VBaF5 in Pmma / r²SCAN / magnetization M 0.29 Bohr magnetons per atom
Fe3LaO6 in P3m1 / AM05 (remark: not the ground state) / magnetization M 1.48 Bohr magnetons per atom
NiNa5SO2 in P4/mmm, biaxially strained by -1% in the (100) plane / GGA-PBE / magnetization M 0.11 Bohr magnetons per atom
ilmenite-type MnNiO3 in R-3, -0.8% biaxial strain in the (11-20) plane / GGA-PBEsol / magnetization M 0.20 Bohr magnetons per atom; vs experimental value: unstrained MnNiO3 (ilmenite, R-3): saturation moment per atom = 0.14 μB (approximate, per formula unit)
CuIn2SnO6 in P-6m2, on the lattice of CdIn2SnO6 / GGA-PBEsol / magnetization M 0.11 Bohr magnetons per atom
VRbCl3 in P63/mmc, biaxially strained by +1.5% in the (0001) plane / GGA-PBEsol / magnetization M 0.60 Bohr magnetons per atom
NbVO4 in Cmmm / LAK / magnetization M 0.33 Bohr magnetons per atom
Fe2Th in Fd-3m, at 9 GPa / GGA-PBEsol / magnetization M 0.82 Bohr magnetons per atom
VPtSi in F-43m, on the lattice of VNiSi / LDA / magnetization M 0.07 Bohr magnetons per atom
L10 MnPt / GGA-PBEsol (remark: not the ground state) / magnetization M 2.12 Bohr magnetons per atom
VMnB4 in Pmmm, +1.2% biaxial strain in the (100) plane / GGA-PBE / magnetization M 0.28 Bohr magnetons per atom
lithium iron arsenide in P4/nmm / GGA-PBE / magnetization M 0.44 Bohr magnetons per atom